Compound	Symmetry	Method	Result
Cs3PrEr2Te6	C2/m	r2SCAN+rVV10	m_e* along b 0.41 m0; electron mass parallel to the a-axis 0.42 m0; conduction-band effective mass normal to the (001) plane 0.61 m0
YMgPt2	P4/mmm	DFT-r2SCAN	DOS at E_F 0.32 per eV per atom
monoclinic MgWO4	C2/c, #15	DFT-r2SCAN	electron density-of-states effective mass 12 m0; conduction band effective density of states N_c at 300 K 1.1e+21 cm⁻³; energy of the next conduction band above the lowest one 0.29 eV; m_h 2.9 m0; hole density-of-states effective mass 5.8 m0; valence band effective density of states N_v at 300 K 3.5e+20 cm⁻³
monoclinic Y2CoZn2	C2/m, #12	DFT-r2SCAN	calculated energy gap 0.0 eV
triclinic C24H40N2O4	P-1, #2	r2SCAN+rVV10	rate of change of the band gap with pressure -14.7 meV/GPa; calculated hydrostatic deformation potential of the gap (dE_g/dlnV) 0.21 eV; calculated change in the smallest direct energy gap per unit volumetric strain 0.21 eV; B 14.1 GPa
NaTl3MnCl6	R-3c	r2SCAN+U+rVV10	Mn spin moment magnitude (with SOC) 4.49 Bohr magnetons
tetragonal Sr2MgPt4Ga3	P-4m2, #115	DFT-r2SCAN	mean atomic volume 20 Å³/atom
tetragonal La2SnO2	I4/mmm, #139	DFT-r2SCAN	incompressibility 57 GPa